First-principles data

Mg3Hf2TiN6 [C2/m]; PBEsol; formation energy from the elements: -1.50 eV/atom
Cu3Sc2AlSiSe8 [P-4]; PET-OMat-S (machine-learned potential); formation energy from the elements: -0.76 eV/atom